Compound, Symmetry, Functional, Result
Be2BaN2, I4/mcm, "r2SCAN+rVV10, harmonic", "min. optical phonon freq. at Γ (DFT-r2SCAN, neg. if imag.) 85 cm^-1; maximum Γ-point phonon frequency ω_max (r²SCAN, no non-analytic term correction) 1009 cm^-1; lowest r2SCAN vibrational frequency among modes that double the unit cell (negative for an imaginary mode) 77 cm^-1; phonon ω_min (r2SCAN, negative if imaginary, else 0) 0 cm^-1; ω_max (r2SCAN) 1056 cm^-1; centre of gravity of the r²SCAN vibrational density of states 487 cm^-1"
SrMg2P2O8, P-3, "r2SCAN, harmonic", "min. optical phonon freq. at Γ (DFT-r2SCAN, neg. if imag.) 80 cm^-1; maximum Γ-point phonon frequency ω_max (r²SCAN, no non-analytic term correction) 1192 cm^-1; lowest r2SCAN vibrational frequency among modes that double the unit cell (negative for an imaginary mode) 30 cm^-1; phonon ω_min (r2SCAN, negative if imaginary, else 0) 0 cm^-1; ω_max (r2SCAN) 1262 cm^-1; centre of gravity of the r²SCAN vibrational density of states 473 cm^-1"
Sc16ZnCa7Se32, C2/m, "r2SCAN, harmonic", "min. optical phonon freq. at Γ (DFT-r2SCAN, neg. if imag.) -61 cm^-1; maximum Γ-point phonon frequency ω_max (r²SCAN, no non-analytic term correction) 299 cm^-1; lowest r2SCAN vibrational frequency among modes that double the unit cell (negative for an imaginary mode) -42 cm^-1; phonon ω_min (r2SCAN, negative if imaginary, else 0) -61 cm^-1; ω_max (r2SCAN) 313 cm^-1"
RuCa2Si2, C2/m, "r2SCAN, harmonic", "min. optical phonon freq. at Γ (DFT-r2SCAN, neg. if imag.) 113 cm^-1; maximum Γ-point phonon frequency ω_max (r²SCAN, no non-analytic term correction) 362 cm^-1; lowest r2SCAN vibrational frequency among modes that double the unit cell (negative for an imaginary mode) 53 cm^-1; phonon ω_min (r2SCAN, negative if imaginary, else 0) 0 cm^-1; ω_max (r2SCAN) 383 cm^-1; centre of gravity of the r²SCAN vibrational density of states 211 cm^-1"
K3BaNb4O12, Im-3m, "r2SCAN, harmonic", "min. optical phonon freq. at Γ (DFT-r2SCAN, neg. if imag.) 62 cm^-1; maximum Γ-point phonon frequency ω_max (r²SCAN, no non-analytic term correction) 773 cm^-1; lowest r2SCAN vibrational frequency among modes that double the unit cell (negative for an imaginary mode) 80 cm^-1; phonon ω_min (r2SCAN, negative if imaginary, else 0) 0 cm^-1; ω_max (r2SCAN) 831 cm^-1; centre of gravity of the r²SCAN vibrational density of states 313 cm^-1"
Ga5Sc3O12, Ia-3d, "r2SCAN, harmonic", "min. optical phonon freq. at Γ (DFT-r2SCAN, neg. if imag.) 86 cm^-1; maximum Γ-point phonon frequency ω_max (r²SCAN, no non-analytic term correction) 795 cm^-1; lowest r2SCAN vibrational frequency among modes that double the unit cell (negative for an imaginary mode) 52 cm^-1; phonon ω_min (r2SCAN, negative if imaginary, else 0) 0 cm^-1; ω_max (r2SCAN) 795 cm^-1; centre of gravity of the r²SCAN vibrational density of states 376 cm^-1"
PZT 40/60, Pmm2, "r2SCAN, harmonic", "min. optical phonon freq. at Γ (DFT-r2SCAN, neg. if imag.) 15 cm^-1; maximum Γ-point phonon frequency ω_max (r²SCAN, no non-analytic term correction) 736 cm^-1; lowest r2SCAN vibrational frequency among modes that double the unit cell (negative for an imaginary mode) -42 cm^-1; phonon ω_min (r2SCAN, negative if imaginary, else 0) -42 cm^-1; ω_max (r2SCAN) 866 cm^-1"
Ruddlesden–Popper Ti2Sr3O7, -, "r2SCAN, harmonic", "min. optical phonon freq. at Γ (DFT-r2SCAN, neg. if imag.) 85 cm^-1; maximum Γ-point phonon frequency ω_max (r²SCAN, no non-analytic term correction) 689 cm^-1; lowest r2SCAN vibrational frequency among modes that double the unit cell (negative for an imaginary mode) 50 cm^-1; phonon ω_min (r2SCAN, negative if imaginary, else 0) 0 cm^-1; ω_max (r2SCAN) 824 cm^-1; centre of gravity of the r²SCAN vibrational density of states 307 cm^-1"
HfZr5N4, C2/m, "r2SCAN, harmonic", "min. optical phonon freq. at Γ (DFT-r2SCAN, neg. if imag.) 124 cm^-1; maximum Γ-point phonon frequency ω_max (r²SCAN, no non-analytic term correction) 532 cm^-1; lowest r2SCAN vibrational frequency among modes that double the unit cell (negative for an imaginary mode) 26 cm^-1; phonon ω_min (r2SCAN, negative if imaginary, else 0) 0 cm^-1; ω_max (r2SCAN) 554 cm^-1; centre of gravity of the r²SCAN vibrational density of states 296 cm^-1"
ZrTi3N4, Cmmm, "r2SCAN, harmonic", "min. optical phonon freq. at Γ (DFT-r2SCAN, neg. if imag.) 147 cm^-1; maximum Γ-point phonon frequency ω_max (r²SCAN, no non-analytic term correction) 617 cm^-1; lowest r2SCAN vibrational frequency among modes that double the unit cell (negative for an imaginary mode) 111 cm^-1; phonon ω_min (r2SCAN, negative if imaginary, else 0) 0 cm^-1; ω_max (r2SCAN) 618 cm^-1; centre of gravity of the r²SCAN vibrational density of states 369 cm^-1"
YZr2N3, P-3m1, "r2SCAN+rVV10, harmonic", "min. optical phonon freq. at Γ (DFT-r2SCAN, neg. if imag.) 142 cm^-1; maximum Γ-point phonon frequency ω_max (r²SCAN, no non-analytic term correction) 490 cm^-1; lowest r2SCAN vibrational frequency among modes that double the unit cell (negative for an imaginary mode) 92 cm^-1; phonon ω_min (r2SCAN, negative if imaginary, else 0) 0 cm^-1; ω_max (r2SCAN) 527 cm^-1; centre of gravity of the r²SCAN vibrational density of states 332 cm^-1"
Hf3ZrO8, I-42m, "r2SCAN, harmonic", "min. optical phonon freq. at Γ (DFT-r2SCAN, neg. if imag.) 55 cm^-1; maximum Γ-point phonon frequency ω_max (r²SCAN, no non-analytic term correction) 718 cm^-1; lowest r2SCAN vibrational frequency among modes that double the unit cell (negative for an imaginary mode) 28 cm^-1; phonon ω_min (r2SCAN, negative if imaginary, else 0) 0 cm^-1; ω_max (r2SCAN) 730 cm^-1; centre of gravity of the r²SCAN vibrational density of states 360 cm^-1"
In2MgCu2S5, C2221, "r2SCAN+rVV10, harmonic", "min. optical phonon freq. at Γ (DFT-r2SCAN, neg. if imag.) 50 cm^-1; maximum Γ-point phonon frequency ω_max (r²SCAN, no non-analytic term correction) 391 cm^-1; lowest r2SCAN vibrational frequency among modes that double the unit cell (negative for an imaginary mode) 30 cm^-1; phonon ω_min (r2SCAN, negative if imaginary, else 0) 0 cm^-1; ω_max (r2SCAN) 413 cm^-1; centre of gravity of the r²SCAN vibrational density of states 205 cm^-1"
orthorhombic calcium zirconate, Pnma, "r2SCAN, harmonic", "min. optical phonon freq. at Γ (DFT-r2SCAN, neg. if imag.) 91 cm^-1; maximum Γ-point phonon frequency ω_max (r²SCAN, no non-analytic term correction) 770 cm^-1; lowest r2SCAN vibrational frequency among modes that double the unit cell (negative for an imaginary mode) 66 cm^-1; phonon ω_min (r2SCAN, negative if imaginary, else 0) 0 cm^-1; ω_max (r2SCAN) 770 cm^-1; centre of gravity of the r²SCAN vibrational density of states 324 cm^-1"
In3VO7, Cmcm, "r2SCAN, harmonic", "min. optical phonon freq. at Γ (DFT-r2SCAN, neg. if imag.) -269 cm^-1; maximum Γ-point phonon frequency ω_max (r²SCAN, no non-analytic term correction) 1025 cm^-1; lowest r2SCAN vibrational frequency among modes that double the unit cell (negative for an imaginary mode) -273 cm^-1; phonon ω_min (r2SCAN, negative if imaginary, else 0) -273 cm^-1; ω_max (r2SCAN) 1025 cm^-1"
ZrAg2Se3, C2/m, "r2SCAN, harmonic", "min. optical phonon freq. at Γ (DFT-r2SCAN, neg. if imag.) -16 cm^-1; maximum Γ-point phonon frequency ω_max (r²SCAN, no non-analytic term correction) 252 cm^-1; lowest r2SCAN vibrational frequency among modes that double the unit cell (negative for an imaginary mode) -17 cm^-1; phonon ω_min (r2SCAN, negative if imaginary, else 0) -17 cm^-1; ω_max (r2SCAN) 266 cm^-1"